Calculated properties

We ran vdW-DF2 on the (010) surface of ScTi2N2 (Immm) (10.3 Å film) and found that its work function φ is 3.53 eV.
When the W_Hf defect in HfNb4MoN6 (R3, No. 146) (site fraction 1/4) is calculated with BEEF-vdW (remark: doubtful: it includes the strain energy of another functional's geometry), the ΔE_sub is 3.59 eV.
When the (001) surface of CoRuP2 (P21/m) (5.8 Å film) is calculated with r2SCAN+rVV10, the surface energy is 2.07 J m-2.
When the Mo_Nb^0 defect in Nb2V5Mo5 (C2/m, No. 12) (simulation box of 36 atoms) is calculated with DFT-r2SCAN, the average displacement of first-nearest-neighbor atoms away from the defect site is -0.020 angstrom and the maximum host-atom displacement is 0.045 angstrom.
We ran DFT-r2SCAN on ordered MgSb1.5As0.5 (Cm, No. 8) and found that its ρ is 5.017 g/cm3, its average distance from each atom to its closest neighbor is 2.716 angstrom, its lattice constant a is 8.879 angstrom, its lattice parameter b is 8.652 angstrom, its unit-cell edge length c is 12.64 angstrom and its lattice parameter β (conventional cell) is 90.59 °.
We ran DFT-HSE06 on NbWSi2C4 (P3m1, No. 156) and found that its calculated bandgap energy is 0.00 eV.
We ran DFT (LDA) on a nanosheet of W2ReS4Se2 (Cm, No. 8) (1-layer) and found that its electronic density of states near the Fermi level (within about 0.2 eV) is 0.605 states/eV per atom.
We ran PET-OMat-S+D3(BJ) (machine-learned potential) on ScAlCl6 (R3, No. 146) and found that its average volume per atom is 24.0 Å³ per atom.
We ran DFT-HSE06 on ordered BaAs1.5P1.5 (Cm, No. 8) and found that its Debye temperature from elastic constants is 248.2 K.
We ran DFT-PBEsol on KSr2RuO5 (Immm, No. 71) (remark: not the ground state) and found that its incompressibility is 88 GPa.
We ran DFT-PBEsol on ScNiAl (P-62m) (remark: doubtful) and found that its electronic density of states near the Fermi level (within about 0.2 eV) is 0.744 states/eV per atom.
We ran DFT-PBEsol on the Sc_Ni^0 defect in ScNi2Au (P4/mmm, No. 123) (vs. pure elements, 32 atoms/cell) and found that its formation enthalpy is 1.18 eV.